At the r²SCAN level, the (100) facet of Sn6Au3NiPd2 (C2/m, no. 12) (10.8-Å-thick slab) shows a vacuum work function of 4.33 eV.

According to r²SCAN, anti-ThCr2Si2-type BiGd2O2 has a magnetization M of 2.80 μB per atom.

At the PBEsol level, the (101) surface of Rh5InAl4 (P4/mmm) (8.7 Å film) shows a density of states within about 0.2 eV of the Fermi energy of 0.406 states/eV per atom.

According to r²SCAN, Ta substituting for Mo in W3Mo (C2/m) (1 in 8) has a density of states within about 0.4 eV of the Fermi energy of 0.451 states/eV per atom.

At the r2SCAN+rVV10 level, Co3IrTe8 (C2/m, no. 12) shows a density of states within about 0.4 eV of the Fermi energy of 0.518 states/eV per atom.

At the PBEsol+D3 level, the (100) facet of PbSr4Se5 (I4/m, no. 87) (4.9-Å-thick slab) shows an IP of 4.00 eV.

According to r²SCAN, W2K4OCl10 (I4/mmm, no. 139) has a density of states within about 0.4 eV of the Fermi energy of 0.619 states/eV per atom.

According to LDA, TaLiO2 (P63/mmc, no. 194) has a theoretical energy gap of 1.87 eV.

According to r²SCAN, manganese on the ruthenium site in RuLaBa2O6 (P-1, no. 2) (1 of 4 replaced) (remark: not the ground state) has a theoretical largest gap near EF of 0.912 eV and a theoretical E_LUMO − E_HOMO of 0.000 eV.

According to HSE06, a neutral bismuth-on-tin antisite defect in BiSn2Ba3O9 (P-3m1, no. 164) (pure-element reservoirs, 30-atom supercell) (remark: doubtful: it includes the strain energy of another functional's geometry) has an E_f of 2.47 eV.

According to HISS, the (11-20) facet of HfSrP2 (R3m, no. 160) (11.5-Å-thick slab) has a theoretical energy gap of 0.62 eV.

According to TASK, Ag2Y2SeSTe2 (Cm, no. 8) has a theoretical energy gap of 2.48 eV.